* tetragonal intermetallic Ti₂Cu₃ in P4/nmm: r2SCAN meta-GGA imaginary part of the dielectric constant due to interband transitions at 3 eV 13, imaginary part of the dielectric constant due to interband transitions at 5 eV 10
* tetragonal CuFeI₄ (copper iron iodide) in I4̄: r2SCAN+U+rVV10 net magnetic moment μ 0.0 μB/atom
* triclinic C₆H₃O₂NCl₂ in P1̄: r2SCAN+rVV10 electron effective mass mn* (density of states) 7.0 mₑ, NC (300 K) 4.6e+20 cm^-3, energy separation to the next conduction band 0.11 eV, effective hole mass 6.1 mₑ, hole DOS effective mass 7.2 mₑ, valence band effective density of states Nv at 300 K 4.8e+20 cm^-3
* Pd7SbAs2 in I4/mmm: r2SCAN meta-GGA electronic density of states N(EF) with SO coupling 0.52 per eV per atom
* tetragonal EuNi₂Si₂ (europium nickel silicide) in I4/mmm: r2SCAN meta-GGA electron occupation of the 5d subshell per europium atom 2.1, centre of gravity of the occupied Eu 5d states with respect to the Fermi energy -3.46 eV, electron occupation of the 4f subshell per europium atom 6.7, centre of gravity of the occupied Eu 4f states with respect to the Fermi energy -0.41 eV, electron occupation of the 3d subshell per nickel atom 8.9, centre of gravity of the occupied Ni 3d states with respect to the Fermi energy -2.27 eV
* rhombohedral BaCeP₂ (barium cerium phosphide) in R3̄m: r2SCAN+rVV10 in-plane (ab) hole effective mass 1.1 mₑ, effective mass of holes in the c direction 1.2 mₑ
* RuSi in Pnma: r2SCAN meta-GGA (ρλ)_max (worst transport axis) 15.1 ×10⁻¹⁶ Ω m²
* orthorhombic intermetallic WMnRhIr in Pmmm: r2SCAN meta-GGA W 5d partial density of states at the Fermi level per eV per W atom 0.66, Mn 3d partial density of states at the Fermi level per eV per Mn atom 0.98, Rh 4d partial density of states at the Fermi level per eV per Rh atom 0.78, Ir 5d partial density of states at the Fermi level per eV per Ir atom 0.67
* Tl3InNp2Se6 in C2/m: r2SCAN+rVV10 E_form -1.1 eV/atom
* Mn4(C2O4)(PO4)2·2H2O in P21/c: r2SCAN+U+rVV10 shifted to the HSE06 gap index of refraction for b-polarized light (589 nm) 1.59, principal refractive index at 589 nm (31° from a) 1.64, refractive index at 589 nm at 58° to the c axis 1.70
* ZnCr2O6 in C2/m: r2SCAN+U C11 67.4 GPa, C12 27.3 GPa, C13 21.3 GPa, C22 164 GPa, C23 87.3 GPa, C33 90.1 GPa
* tetragonal intermetallic Gd₂CoGa₈ in P4/mmm: r2SCAN meta-GGA (remark: metallic, and in good metals electrons carry most of the heat) ratio of bulk modulus to shear modulus 1.53, longitudinal wave velocity 4.49 km s⁻¹, transverse sound velocity 2.66 km s⁻¹, average sound velocity 2.94 km s⁻¹, ΘD 335 K, amorphous limit of the lattice thermal conductivity 0.80 W m⁻¹ K⁻¹
* AgPuRuO6 in C2/c: HSE06 hybrid DFT theoretical bandgap energy 1.3 eV
* BaMnPtO6 in P312: r2SCAN meta-GGA electron effective mass mn* (density of states) 3.7 mₑ, NC (300 K) 1.8e+20 cm^-3, separation between the lowest conduction band and the next one of the same spin 0.00 eV, effective hole mass 9.5 mₑ, hole DOS effective mass 9.8 mₑ, valence band effective density of states Nv at 300 K 7.7e+20 cm^-3
* AgCd5Cl12 in C2/m: r2SCAN+rVV10 Curie–Weiss temperature -0.60 K
* tetragonal intermetallic YCuBi₂ in P4/nmm: r2SCAN+rVV10 DOS at EF 0.29 per eV per atom
* hexagonal Te in P6₃mc: HSE06 hybrid DFT theoretical lowest direct bandgap 0.37 eV, theoretical energy gap including spin-orbit interaction 0.18 eV, theoretical spin-orbit-corrected direct band-gap energy 0.21 eV [measured: Te (P3121): band gap = 0.33 eV (0 K), band gap = 0.34 eV (crystalline Te)]
* trigonal Ge₃SiO₈ in P3₂21: r2SCAN meta-GGA electron occupation of the 2p subshell per oxygen atom 5.1, VBM-referenced center of mass of the occupied O 2p partial DOS -2.10 eV
* K5CuO2(CO3) in Aem2: r2SCAN meta-GGA electron effective mass mn* (density of states) 1.5 mₑ, NC (300 K) 4.6e+19 cm^-3, energy separation to the next conduction band 0.04 eV, effective hole mass 8.8 mₑ, hole DOS effective mass 11 mₑ, valence band effective density of states Nv at 300 K 8.7e+20 cm^-3
* NH4Sb4F13 in I-4: r2SCAN meta-GGA Bader partial charge averaged over N sites -1.12 e, Bader partial charge averaged over H sites 0.51 e, Bader partial charge averaged over Sb sites 2.25 e, Bader partial charge averaged over F sites -0.76 e
* Cs3AcBi2Se6 in C2/m: r2SCAN+rVV10 energy above hull (E_hull) 3 meV per atom, atomisation energy per atom 3.60 eV/atom, ρ_calc 5.99 g/cm^3, energy of formation including the spin-orbit interaction -1.262 eV/atom
* CrB-type ScSi in Cmcm: r2SCAN meta-GGA imaginary part of the dielectric constant due to interband transitions at 0.5 eV 9.1, imaginary part of the dielectric constant due to interband transitions at 0.75 eV 29, imaginary part of the dielectric constant due to interband transitions at 1 eV 24, imaginary part of the dielectric constant due to interband transitions at 1.25 eV 16, imaginary part of the dielectric constant due to interband transitions at 1.5 eV 12, imaginary part of the dielectric constant due to interband transitions at 2 eV 13
* tetragonal KLiFe₂P₂ (potassium lithium iron phosphide) in P4mm: r2SCAN meta-GGA plasma energy 0.89 eV, vF,rms 2.40 ×10⁵ m/s, λ × ρ0 155 ×10⁻¹⁶ Ω m², lowest Drude plasma frequency 0.73 eV, maximum plasma frequency 0.95 eV, ρ0λ along the best axis 134 ×10⁻¹⁶ Ω m²
* orthorhombic intermetallic TiNiBi in Pmma: r2SCAN+rVV10 electron occupation of the 6p subshell per bismuth atom 3.4, centre of gravity of the occupied Bi 6p states with respect to the Fermi energy -2.78 eV
* Tl3Al2(PO4)3 in Pnma: r2SCAN meta-GGA nearest-neighbour P–O distance 1.52 angstrom, nearest-neighbour Al–O distance 1.79 angstrom, nearest-neighbour Tl–O distance 2.74 angstrom
* orthorhombic intermetallic BaPdBi₂ in Cmcm: r2SCAN+rVV10 (remark: metallic, and in good metals electrons carry most of the heat) ratio of bulk modulus to shear modulus 2.72, longitudinal wave velocity 3.03 km s⁻¹, transverse sound velocity 1.50 km s⁻¹, average sound velocity 1.69 km s⁻¹, ΘD 161 K, amorphous limit of the lattice thermal conductivity 0.34 W m⁻¹ K⁻¹
* trigonal AgTlSbBr₆ in P3̄1c: r2SCAN+rVV10 (ρλ)_max (worst transport axis) 72.9 ×10⁻¹⁶ Ω m²
* rhombohedral Ca₂BiS (calcium bismuth sulfide) in R3̄m: r2SCAN+rVV10 electronic density of states N(EF) with SO coupling 0.36 per eV per atom
* NaTlFeBr5 in C2/c: r2SCAN+U+rVV10 electron effective mass mn* (density of states) 11 mₑ, NC (300 K) 9.6e+20 cm^-3, separation between the lowest conduction band and the next one of the same spin 0.01 eV, effective hole mass 13 mₑ, hole DOS effective mass 10 mₑ, valence band effective density of states Nv at 300 K 8.3e+20 cm^-3
* cubic CrMnRhSi (chromium manganese rhodium silicide) in F4̄3m: r2SCAN meta-GGA electron occupation of the 3p subshell per silicon atom 3.0, centre of gravity of the occupied Si 3p states with respect to the Fermi energy -5.01 eV
* monoclinic Co₂MnP₂O₈ in P2₁/c: r2SCAN+U V/N 13 Å3/atom
* hexagonal intermetallic CaMg₃Ag₂ in P6₃/mmc: r2SCAN meta-GGA reflection dip wavelength λ_dip 520 nm, reflectivity at the dip 72 %